First-principles data

an O vacancy near the interface of HfO2 on Ga-terminated GaAs(001), 4.4 Å into the amorphous HfO2 from interface 2, the lower cation-terminated (001) face of GaAs against HfO2, at a site bonded to 3 Hf | hybrid DFT (HSE06) (remark: one site in one model; shallow levels aren't counted; a lower structure may be missing) | charge state stable throughout the band gap of GaAs 2 e
As vacancy–N complex in the interface region of Al2O3 on the As-terminated (001) surface of GaAs, at a depth of 0.7 Å in GaAs, measured from interface 1 between its upper As-terminated (001) face and Al2O3 | DFT (r2SCAN) (remark: one site in one model; shallow levels aren't counted) | charge state stable throughout the band gap of GaAs 0.00 e